Compound & Space group & Case & Method & Remark & Heat of formation [eV/atom] \\
\hline
monoclinic AgAsGa3PSe2 & P2, monoclinic & P2 order & r²SCAN & - & -0.5 \\
BaBiCuSe3 & Cmcm & - & r²SCAN & - & -1.0 \\
NiCu5 & P-3m1 & - & TM & doubtful: it includes the strain energy of another functional's geometry & 0.0 \\
TiWPt2Al4 & Pmm2 & - & PBEsol & - & -0.5 \\